r²SCAN predicts that WMo3O8 (space group Immm) (on the lattice of WTi3O8) has an avg. NN distance rNN of 1.928 Å and an average nearest-neighbor distance at the 6-coordinate Mo site of 1.997 Å. GGA-PBEsol gives tetragonal ordered TiTa0.5Nb0.5NiGa5 (space group I4/mmm, No. 139) (on the lattice of Ti2TaNbNi2Al10) an avg. NN distance rNN of 2.508 Å and an average nearest-neighbor distance at the 12-coordinate Ga site of 2.792 Å. GGA-PBEsol gives trigonal Cl6 In1 Rb1 Zn1 (space group P312, No. 149) (on the lattice of CsZnInCl6) an avg. NN distance rNN of 2.573 Å and an average nearest-neighbor distance at the 6-coordinate Rb site of 3.397 Å. GGA-PBEsol predicts that Fe6PtNi (space group Fm-3m) (+2.25% biaxial strain in the (110) plane, other dimensions held) has an avg. NN distance rNN of 2.579 Å, a shortest bond length from Ni to its first coordination sphere of 2.579 Å and a first-shell Ni bond distance (max.) of 2.617 Å.